With HSE06 on r²SCAN geometries, we obtain for an In atom (neighbours O at 2.15, 2.20, 2.27, 2.28, 2.32 and 2.42 Å; nearest metal Zn at 3.16 Å; 2.58 Å from the defect) at an O vacancy (charge +1; the missing O was bonded to 3 In and 1 Zn; nearest metals In at 2.1 Å, Zn at 2.2 Å, In at 2.6 Å, In at 3.1 Å and In at 3.3 Å) in InGaZnO<sub>4</sub> quenched into the amorphous state at 3 K ps⁻¹ (remark: not checked against measurements; a learned potential made the glass; it may ionize in a larger cell; this method's Ga and In couplings were 30 to 70% too small in two measured radicals; the isotropic part lacks core polarization; this form is never the stable one in HSE06) an isotropic ¹¹⁵In hyperfine coupling of 587 MHz, a principal ¹¹⁵In hyperfine value (smallest in size) of 579 MHz, a principal ¹¹⁵In hyperfine value (middle in size) of 580 MHz and a principal ¹¹⁵In hyperfine value (largest in size) of 603 MHz.